HSE06+D3(BJ) predicts that the sulfur vacancy with an added nitrogen atom near the interface of amorphous HfO2 deposited on monolayer MoS2 (1.5 Å inside the MoS2 monolayer, measured from interface 1) (remark: one site in one model; not checked against measurements) has a binding energy (positive if bound) relative to a free N atom (charge +1 before and after) of 6.01 eV, a binding energy (positive if bound) relative to a free N atom (charge 0 before and after) of 5.91 eV, a binding energy (positive if bound) relative to a free N atom (Fermi level at the VBM of monolayer MoS2) of 6.01 eV, a binding energy (positive if bound) relative to a free N atom (Fermi level at mid-gap of monolayer MoS2) of 6.06 eV and a binding energy (positive if bound) relative to a free N atom (Fermi level at the CBM of monolayer MoS2) of 6.31 eV.
HISS predicts that an O vacancy with added N near the interface of amorphous Al2O3 on monolayer MoS2 (1.5 Å into the amorphous Al2O3 from interface 1) (remark: one site in one model; not checked against measurements) has a binding energy (positive if bound) relative to a free N atom (charge 0 before and after) of 5.82 eV.
hybrid DFT (HSE06) predicts that an O vacancy with added N near the interface of amorphous ZrO2 on amorphous Al2O3 (0.1 Å into the amorphous Al2O3 from interface 1) (remark: one site in one model; the defect moves or rebonds away from this site; a lower structure may be missing; includes a wider rearrangement of the stack; its depth differs with its charge; not checked against measurements) has a binding energy (positive if bound) relative to a free N atom (charge +2 before and after) of 0.95 eV.
HISS predicts that an O vacancy with added N near the interface of amorphous La2O3 on amorphous SiO2 (0.5 Å into the amorphous La2O3 from interface 1) (remark: one site in one model; a nearby site is lower; a lower state of another sort isn't counted; a lower structure may be missing; includes a wider rearrangement of the stack; not checked against measurements) has a binding energy (positive if bound) relative to a free N atom (charge +2 before and after) of 5.56 eV and a binding energy (positive if bound) relative to a free N atom (Fermi level at the VBM of amorphous La2O3) of 6.11 eV.
HISS predicts that a near-interface V_O–N defect in the m-HfO2(001)/a-SiO2 stack (interface 2, 0.8 Å deep in the monoclinic HfO2) (remark: one site in one model; not checked against measurements) has a binding energy (positive if bound) relative to a free N atom (charge +1 before and after) of 3.84 eV, a binding energy (positive if bound) relative to a free N atom (charge 0 before and after) of 5.63 eV, a binding energy (positive if bound) relative to a free N atom (charge -1 before and after) of 8.49 eV and a binding energy (positive if bound) relative to a free N atom (Fermi level at the CBM of monoclinic HfO2) of 8.49 eV.
HISS gives missing O atom with N added, near the boundary of amorphous Hf0.5Zr0.5O2 on amorphous SiO2 (1.2 Å from interface 1 on the amorphous Hf0.5Zr0.5O2 side) (remark: one site in one model; a nearby site is lower; a lower state of another sort isn't counted; a lower structure may be missing; the passivant doesn't stay bonded at the defect; includes a wider rearrangement of the stack; an unsure charge correction; not checked against measurements) a binding energy (positive if bound) relative to a free N atom (Fermi level at the VBM of amorphous Hf0.5Zr0.5O2) of 10.44 eV.
DFT (r2SCAN) predicts that missing O atom with N added, near the boundary of amorphous HfO2 on amorphous In2O3 (1.0 Å from interface 1 on the amorphous HfO2 side) (remark: one site in one model; a lower structure may be missing; the defect moves or rebonds away from this site; includes a wider rearrangement of the stack; not checked against measurements) has a binding energy (positive if bound) relative to a free N atom (Fermi level at the VBM of amorphous In2O3) of 5.20 eV and a binding energy (positive if bound) relative to a free N atom (Fermi level at mid-gap of amorphous In2O3) of 3.52 eV.
DFT (r2SCAN) gives an N-containing O vacancy near the Al2O3 interface with the 4H-SiC(0001) face (0.8 Å into the amorphous Al2O3 from interface 1, the Si face (0001) of 4H-SiC against Al2O3) (remark: one site in one model; a lower structure may be missing; not checked against measurements) a binding energy (positive if bound) relative to a free N atom (Fermi level at the VBM of 4H-SiC) of 4.56 eV.